Calculated properties

gaseous BBr3(thf)⁺ (doublet, cation of: tribromo(tetrahydrofuran)boron) was studied in ωB97X-D3(BJ), where its maximum Br-B-O angle equals 115 deg.